amorphous SiO2 surface at a coverage of 4.1 OH per nm², C atom (in C6H16NSi; bonded to 3 H and C; one of 2 alike) of the adsorbed product of the step O-H* + SiMe3(NEt2) → O-SiMe2(NEt2)* + CH4, areal coverage of 0.69 per square nanometer; r2SCAN+rVV10 (remark: one small patch, and a learned potential made the glass; the surface is metastable, as it has a lower form; the product may have lower forms); r(C-H): 1.09 Å; d_C-C: 1.52 Å; height h above the top non-H atom of the adsorbate-free slab: -0.5 Å